Computed values

Al₄Ga₂AsP₅ (P1); DFT (r2SCAN) (remark: doubtful); conduction-band effective mass: 0.34 m₀